{"compound": "vacuum-separated HfO2 (001) slab containing 4 cation layers and constructed from the monoclinic structure (space group P21/c)", "system": "bare", "method": "r²SCAN+rVV10", "remark": "not checked against measurements; the k-mesh can miss a band edge", "electron affinity E_vac − E_C (bulk E_C, avg. of both faces) [eV]": 3.25}
{"compound": "isolated slab with 8 metal-atom layers built from bulk P42/nmc ZrO2 in the (112) orientation", "system": "indexed on a 3.6 × 3.6 × 5.2 Å cell, with 1 HCl taken up on each face per 37 Å² cell", "method": "one-shot HSE06 on r²SCAN+rVV10 orbitals and geometries", "remark": "not checked against measurements; it may have no barrier to the lower form; sensitive to the arrangement of H; only metastable; the k-mesh can miss a band edge", "bulk-referenced EA on the higher-vacuum-level side of the slab [eV]": 3.79, "E_vac − E_CBM(bulk) at the face with the lower vacuum level [eV]": 3.55}
{"compound": "freestanding (210)-oriented antipolar Pbca Hf0.5Zr0.5O2 thin film with a thickness of 8 cation layers", "system": "indexed on a 10.0 × 5.2 × 5.1 Å cell, Hf and Zr in alternate planes, bare", "method": "one-shot HSE06 on r²SCAN+rVV10 orbitals and geometries", "remark": "not checked against measurements; the k-mesh can miss a band edge", "bulk-referenced EA on the higher-vacuum-level side of the slab [eV]": 1.34, "E_vac − E_CBM(bulk) at the face with the lower vacuum level [eV]": 1.23}